Simulation summary

Task: estimate the PBEsol result for Y segregated at the Σ5 (310)[001] symmetric tilt grain boundary in bcc Mo (one segregated atom for every 0.78 nm² of boundary) (remark: the same calculation in r2SCAN missed its lab check).
Answer: segregation energy at the preferred site with respect to the substitutional position in bulk Mo (negative = exothermic) -1.02 eV

Task: estimate the RPBE//r2SCAN+rVV10 result for the reaction 1/2 Cl2(g) → Cl(surface) on initially bare AlN(10-10), after adsorbing 13.0 Cl per nm² (0.93 nm² cell) (remark: not checked against measurements; a rebuilt layer, which a real surface needn't reach).
Answer: average reaction energy from zero to this coverage -0.96 eV and incremental reaction energy, averaged from 8.6 per nm² up to this coverage 0.03 eV

Q: What does HSE06-D3(BJ) on r2SCAN+rVV10 geometries give for a bilayer of HfSSe (Se-Hf-S from the bottom) on HfS2 in AbC BcA stacking (sites lettered from the bottom, anions in capitals, strained to a common lattice) (remark: not checked against measurements)?
A: The potential step (top vacuum minus bottom vacuum) is 39.3 mV.

Task: estimate the ωB97M-V/C-PCM//B3LYP-D4 result for the wet-etch step cleaving the Ge-H bond of Ge(SiH3)3-H (SiGe cluster model) with F⁻ and NH4⁺ in water (3 extra explicit H2O, [preassociated etchant] = 1 M, direct route, no adduct) (remark: this method missed its lab check).
Answer: Gibbs energy change ΔG for forming the prereaction complex from the separated reactants at 25 °C 39.9 kJ/mol, G(TS) − ΣG(isolated reactants) at 25 °C for Ge–F formation and Ge–H scission with H transfer 157.6 kJ/mol and G_rel of the product complex (25 °C, reference: infinitely separated reactants) 62.6 kJ/mol

Q: What does optB88-vdW on rev-vdW-DF2 geometries give for an ordered monolayer of the carboxylic acid C19H38O2 (R-COOH → RCOO* + H*, R = octadecyl, H* on a surface anion) on bare tetragonal SrTiO3(001), SrO-ended (4.95 molecules per nm², 3 per cell) (remark: not checked against measurements)?
A: The monolayer formation energy per molecule from the uncoated substrate and the vapor (negative values favorable) is -4.21 eV.

Task: estimate the DD-r2SCAN result for the N_O–B_Si pair in disilicon dinitride oxide (Si2N2O) (Cmc2_1) (minimum-energy configuration at every charge state) (remark: not checked against measurements).
Answer: trap level E_t − E_v (0/-) 2.74 eV, dε(0/-1)/dP, referenced to the VBM 11 meV/GPa and pressure coefficient of the energy separation from the (0/-1) level up to the CBM 52 meV/GPa

Task: estimate the PBEsol on HSE06 geometries result for vanadium incorporated on the gallium sublattice in gallium arsenide (GaAs) (charge -1, spin 3/2, about C3v symmetry, nucleus: V with 4 As at 2.50 to 2.51 Å, part of the defect and with the most spin) (remark: transition-metal guests' couplings missed their lab check; the orbital term is left out, and may be large).
Answer: ⁵¹V isotropic HFCC -38.9 MHz and ⁵¹V anisotropic hyperfine coupling constant b (A_∥ = A_iso + 2b) 7.43 MHz

Task: estimate the HSE06 result for the S_Ge–P_Ge pair in germanium (Ge) (at the measured lattice, charge +1, C3v symmetry, local vibrational mode: the highest of 2, 2-fold degenerate).
Answer: ω_harm (64-site cell, 1 k-point) 361 cm⁻¹

Q: What does HSE06 give for the Pt_Ti defect in rhombohedral barium titanate (R3m) (remark: spin-orbit coupling matters here, and is left out; less sure for a partly filled d or f shell; a charge may not be stable; the host's gap is unsure)?
A: The trap level E_t − E_v (2+/+) is 0.72 eV, the trap depth E_c − E_t (2+/+) is 3.44 eV, the trap level E_t − E_v (+/0) is 0.86 eV, the trap depth E_c − E_t (+/0) is 3.30 eV, the trap level E_t − E_v (0/-) is 2.90 eV and the trap depth E_c − E_t (0/-) is 1.26 eV.

Task: estimate the BEEF-vdW on rev-vdW-DF2 geometries result for an ordered monolayer of the phosphonic acid C18H39O3P (R-PO(OH)2 → RPO3* + H2, R = octadecyl) on bare Au(111) (3.92 molecules per nm², 2 per cell) (remark: not checked against measurements; without the herringbone reconstruction).
Answer: monolayer formation energy per molecule from the uncoated substrate and the vapor (negative values favorable) 0.52 eV and Φ_bare 5.39 eV

Q: What does r2SCAN ΔSCF on r2SCAN+rVV10 geometries give for a C atom (in C8H8O2Ru; bonded to O and Ru; one of 2 alike) of the adsorbed product of the step Ru(chd)(CO)3 → Ru(chd)(CO)2* + CO (chd = 1,3-cyclohexadiene) on hydroxylated monoclinic HfO2(-111), with 2.3 terminal OH and 2.3 bridging OH per nm² (coverage 0.76 per nm²) (remark: not checked against measurements; the product may have lower forms)?
A: The initial-state part of the C 1s shift (relative to C bonded to O and Ru in gaseous Ru(chd)(CO)3) is -0.21 eV.

Q: What does r²SCAN give for O_Sb at the Sb core of the 30° Shockley partial dislocation in aluminum antimonide (AlSb) (F-43m) (Burgers vector 1/6⟨112⟩, line along ⟨110⟩, glide plane (111), core structure: glide set, with its core atoms paired along the line, one defect per 17.5 Å of line)?
A: The d_min(O–X) in bulk, X = any neighboring atom, charge state -1 is 1.87 Å and the q_Löwdin(O), bulk, defect charge -1 is -0.82 e.

Q: What does HSE06 give for N on C's site with added H near the interface of nitrided SiO2 on the polar faces of 4H-SiC (6.4 Å into the 4H-SiC from interface 1, the Si face, (0001), of 4H-SiC against nitrided SiO2) (remark: one site in one model; its depth differs with its charge; this method missed its lab check)?
A: The Fermi level above the 4H-SiC VBM at which charge states +2 and 0 have equal formation energy is 1.16 eV.

Q: What does PBEsol ΔSCF on r2SCAN+rVV10 geometries give for a C atom (in C4H12N2Sb; bonded to 3 H and N; one of 4 alike) of the adsorbed product of the step O-H* + Sb(NMe2)3 → O-Sb(NMe2)2* + HNMe2 on hydroxylated α-Al2O3(0001), with 15.3 bridging OH per nm² (coverage 0.73 per nm²) (remark: not checked against measurements; the product may have lower forms; less sure, as electrons probably drifted into a level that the hole pulls down)?
A: The core-level C 1s binding-energy shift (relative to C bonded to 3 H and N in gaseous Sb(NMe2)3) is -0.79 eV.

Q: What does RPBE//rev-vdW-DF2 give for the dissociation of adsorbed HCHO into adsorbed CH2 and O on Rh(100)?
A: The activation energy from the adsorbed reactant is 1.05 eV and the apparent activation barrier, referenced to the gas-phase reactant is 0.42 eV.

Task: estimate the PBEsol result for the band of the O-H stretch of weakly hydrogen-bonded OH bonded to Si and Zn (one mode per cell) at the reacting site after the step Zn-O-H* + Hf(NMe2)4 → Zn-O-Hf(NMe2)3* + HNMe2 (earlier: ZnMe2 binds at O-H and loses Me as CH4, then H2O replaces the grafted group's Me with OH, releasing CH4) on α-cristobalite SiO2(101) with 4.9 single silanols per nm² (1.6 nm² cell) (remark: not checked against measurements; the product may have lower forms; rough, from few k-points).
Answer: IR intensity per cell summed over both in-plane directions 640 km/mol

Task: estimate the HSE06 result for Mn on Ga's site next to Sc on Ga's site in wurtzite GaN (P63mc) (charge +1, spin 3/2, about Cs symmetry, nucleus: Ga with 4 N at 1.93 to 2.01 Å, 3.2 Å from the atom with the most spin, mean of 2 alike).
Answer: nuclear quadrupole coupling constant (NQCC) of gallium-69 19.6 MHz, η_EFG 0.17, spin density integrated over the atom's Voronoi cell 0.006 electrons, integrated s spin density inside the atomic PAW sphere 0.003 electrons, local p-channel spin population (PAW-sphere projection) 0.004 electrons and d-projected spin magnetization within the atom's PAW sphere -0.001 electrons

Q: What does PBEsol give for Si-site P at the commensurate WSi2(110)/TaN(0001) heterointerface, with tetragonal WSi2 and Ta-terminated TaN of WC type (interfacial solute density of one atom per 0.71 nm², 4:9 surface cells in coincidence at 0.2°, TaN side strained by 3.1% and 2.3%) (remark: not checked against measurements; an idealized interface, with no sites tried inside the TaN)?
A: The solute segregation energy to the energetically preferred site from a substitutional site in bulk WSi2 (negative if bound) is -0.59 eV.

Q: What does ωB97M-V/C-PCM//B3LYP-D4 give for the aqueous cleavage of the Ge-Si bond of Ge(OH)-Si at a corner of a ten-atom cage cut from silicon and capped with H, as on a (111) face, with Si elsewhere (a cluster model of SiGe) by HF (explicit solvation by 3 extra waters, 1 molar etchant, direct channel, not via an adduct) (remark: this method missed its lab check)?
A: The Gibbs energy change ΔG for forming the prereaction complex from the separated reactants at 25 °C is 17.1 kJ/mol, the free-energy barrier from the separated reactants at 25 °C for forming Ge–F and breaking Ge–Si with 4 H transfers is 160.2 kJ/mol and the G_rel of the product complex (25 °C, reference: infinitely separated reactants) is 13.0 kJ/mol.

Q: What does PBEsol on rescaled r2SCAN geometries give for a freestanding [110]-oriented nanowire, 0.46 nm in diameter, of diplatinum silicide (Pt2Si) (I4/mmm) (6 atoms per unit cell, composition Pt4Si2) (remark: not checked against measurements; partly reconstructed from the ideal cut)?
A: The excess energy with respect to bulk at 0 K is 1.492 eV per atom and the surface excess energy based on nominal area at 0 K is 1.79 J/m^2.

Task: estimate the r2SCAN+rVV10//rev-vdW-DF2 result for gaseous MgC12H20N2 in the saturated vapor over solid Mg2(C8H11N2)2(tBu)2 (C8H11N2 has SMILES CC(C)N=Cc1ccc[n-]1) (crystal of discrete molecules packed in P-1, 1 f.u. in the primitive cell) (remark: the same calculation in rev-vdW-DF2 missed its lab check on differences between like compounds; melting and decomposition are ignored).
Answer: molar fraction at a saturation vapour pressure of 1 Torr 0.76

Task: estimate the r²SCAN result for a Zn atom (bonded to 3 O; to 4 O without the defect; 1.94 Å from the defect) at an O vacancy holding one H (charge -1; as H on metal; the missing O was bonded to 1 In, 1 Ga and 2 Zn; nearest metals Ga at 1.7 Å, Zn at 1.9 Å, Zn at 1.9 Å, In at 2.6 Å and Ga at 3.2 Å) in In-Ga-Zn oxide (amorphous, 4:2:3 metal atomic ratio) (remark: not checked against measurements; a learned potential made the glass; metals trap two of the electrons, and in HSE06 such forms are almost never as stable as charge +1; without the cell's charged background, about 0.2 eV higher per unit of positive charge; with the core hole its sign may differ).
Answer: initial-state Zn 1s core-level shift (CLS) from the mean Zn binding energy in the defect-free film 0.82 eV and initial-state Zn 1s core-level binding energy shift relative to the same atom in the defect-free structure 0.74 eV

Task: estimate the r2SCAN-D4/SMD//B3LYP-D4 result for the SiF3-CF3 cluster (modelling a low-k film, as deposited or after a plasma) undergoing Si-C bond cleavage by HF in water (1 M etchant, 3 more waters treated explicitly, associative channel) (remark: this method missed its lab check).
Answer: ΔG‡(25 °C, largest rise from reactants or any earlier minimum) 113.9 kJ/mol and common logarithm of the transition-state theory (TST) rate per bond per second in 1 molar etchant at 25 °C -7.2

Q: What does HSE06 on r2SCAN geometries give for an O atom (bonded to 1 In and 3 Zn; 2.81 Å from the defect) at an O vacancy holding two H (charge +2; as one H on metal and a hydroxyl; the missing O was bonded to 2 In and 1 Zn; nearest metals Zn at 1.9 Å, In at 2.0 Å, In at 2.0 Å, In at 3.2 Å and Zn at 3.9 Å) in a-In-Zn-O (cation ratio In:Zn = 1:2) (remark: such values missed their lab check; a learned potential made the glass; the sign means little, as η is near 1)?
A: The nuclear quadrupole coupling constant C_Q of ¹⁷O is -2.42 MHz.

Task: estimate the HSE06 result for the Co_i defect in ordered Hf0.5Zr0.5O2 (Cmmm) (remark: a lower state may be missing; this method missed its lab check on levels).
Answer: full width at half maximum of the emission band at room temperature for hole capture at charge +1 0.67 eV

Q: What does DD-r2SCAN give for the N_O defect in hexagonal lanthanum oxide (spin magnetic moments of 1 and 0 μB in charge states +2 and +1, respectively) (remark: one charge is never the lowest (negative U); such values missed their lab check)?
A: The PL band width W(0 K) for electron capture by the +2 state is 0.49 eV.

Q: What does r²SCAN give for C on Si's site next to C on Si's site in beta-Si3N4 (P63/m) (net spin 0 μB at charge 0 and 1 μB at charge -1, in a metastable form at charge -1) (remark: one charge is never the lowest (negative U); the pair isn't bound at some charges; other motions may carry the capture; such barriers missed their lab check, and real ones can be far lower)?
A: The Marcus barrier height for electron trapping at the defect with charge 0 is 0.23 eV.

Task: estimate the r²SCAN result for near-interfacial O_i defect in an a-Al2O3/a-In3GaZn2O8 stack (located 2.9 Å from interface 2 within a-Al2O3, at q = +2 bonded to 2 Al + 1 In, at q = -2 bonded to 2 Al + 1 Zn) (remark: one site in one model; the glass itself may hold the carrier; includes a wider rearrangement of the stack; the defect moves or rebonds away from this site; not converged with the cell's size; its depth differs with its charge; the same calculation in HSE06 missed its lab check).
Answer: E_t − E_v (0/-2), a-In3GaZn2O8 0.55 eV

Task: estimate the HSE06 ΔSCF on r2SCAN+rVV10 geometries result for a C atom (bonded to 3 H and N; one of 4 alike) of intact adsorbed W(NtBu)2(NMe2)2 on clean (100) surface of MgO (adsorption density 0.57 nm⁻²) (remark: its lab check passed, but had no case like this).
Answer: C 1s BE (vs. E_vac of the adsorbate-free surface, one-point calibration to experiment) 289.79 eV

Q: What does HSE06 give for O_N at an interfacial N dangling bond with Ga2Al back-bonds in Si3N4 on the polar faces of Al0.25Ga0.75N (depth 1.0 Å in the Al0.25Ga0.75N, N-polar (000-1) face against Si3N4, interface 2) (remark: one site in one model; the defect moves or rebonds away from this site; not checked against measurements)?
A: The ΔE_rxn for passivation against O2 and N2 molecules at a mid-gap E_F of Al0.25Ga0.75N (negative exothermic) is -3.71 eV.

Task: estimate the optB88-vdW//rev-vdW-DF2 result for CH3OH* → CH2OH* + H* on acac-precovered Ir(111) (1.9 acac/nm²) (1.61 nm² cell, acac: acetylacetonate) (remark: the same calculation in rev-vdW-DF2 missed its lab check on clean surfaces' barriers; any barrier to entering the layer is left out).
Answer: apparent activation barrier, referenced to the gas-phase reactant -0.11 eV

Q: What does ωB97M-V/SMD//B3LYP-D4 give for the aqueous cleavage of the Si-Cl bond of Si(SiH3)3-Cl (a cluster model of silicon after a halogen's etch) by HF2⁻ (3 further explicit waters, etchant at 1 mol/L, associative path) (remark: this method missed its lab check)?
A: The gas-phase electronic contribution to the activation free energy at 25 °C is -109.1 kJ/mol, the solvation part of ΔG_act (continuum model, T = 25 °C) is 66.0 kJ/mol, the zero-point correction to the Gibbs free energy barrier at 25 °C is 9.9 kJ/mol, the thermal contribution to the activation enthalpy (excluding zero-point energy) at 25 °C is 3.1 kJ/mol and the entropy term (-TΔS) of the free energy barrier at 25 °C is 48.1 kJ/mol.